r2SCAN+U predicts that triclinic CoFeF6 (#2) has a mass density of 3.84 g/cc and a decomposition energy ΔE_d (compound minus competing phases) of 2 meV atom⁻¹.
r2SCAN+rVV10 predicts that inverse spinel Li2CoCl4 has a mass density of 2.67 g/cc, a decomposition energy ΔE_d (compound minus competing phases) of 14 meV atom⁻¹ and a cohesive energy of 3.59 eV per atom.
r2SCAN+U+rVV10 gives Rb2MnCl5 (P4/mmm) a mass density of 2.84 g/cc and a decomposition energy ΔE_d (compound minus competing phases) of 14 meV atom⁻¹.
r²SCAN predicts that orthorhombic ScFe4Si2 (#58) has a mass density of 5.84 g/cc, a decomposition energy ΔE_d (compound minus competing phases) of 20 meV atom⁻¹, a cohesive energy of 4.96 eV per atom and a Fermi-level density of states of 0.49 per eV per atom.